Computed values

We ran PBEsol on Si: silicon with 4 H added, structure 863fb0 and found that its E − E_start is -2.20 eV.